Crystal, Space group, Case, Functional, Ionization potential [eV]
Zn5SeTe4, I-4m2, "(100) surface, 4.2 Å film", r²SCAN, 5.6
HgRb2GeSe4 (100), I-4, 11.6 Å slab, GGA-PBEsol, 5.3
Pb3S2Se (010), C2/c, 12.7 Å slab, optB86b-vdW, 4.8
ZrI2, -, "neutral I vacancy (site 1 of 2) in a sheet, 36-atom cell", r²SCAN, 4.0